Calculated properties

low-density a-InGaZnO<sub>4</sub> model with ρ = 5.53 g·cm⁻³, O atom (bonded to 1 In, 1 Ga and 1 Zn; 2.80 Å from the defect) at interstitial H (charge -1; as H on metal; nearest metals In at 1.9 Å, In at 2.0 Å, Zn at 2.2 Å, Ga at 3.2 Å and Zn at 3.3 Å) | r²SCAN (remark: such values missed their lab check; a learned potential made the glass; usually not the lowest form at this charge) | C_Q(¹⁷O): 4.27 MHz | electric-field-gradient (EFG) asymmetry η: 0.83
amorphous SiO<sub>2</sub> surface with Si-CH<sub>3</sub> species at an areal density of 4.1 nm⁻², Cl atom (in Cl3Si; bonded to Si; one of 3 alike) of reacted SiCl4 (split into Cl3Si (on O) and Cl (on Si)), θ = 0.69 nm⁻² | HSE06 ΔSCF on r²SCAN+rVV10 geometries (remark: its lab check passed, but had no case like this; one small patch, and a learned potential made the glass; other products may be lower) | binding energy E<sub>b</sub> of the chlorine 2p3/2 level with respect to the vacuum level of the surface without adsorbates (calibrated to one measured line): 205.35 eV